DFT results

Crystal  Case  Functional  Mean Fermi velocity [×10⁵ m/s]
cubic Laves phase Au$_{2}$Pb  r2SCAN structure  r2SCAN + spin-orbit coupling  4.80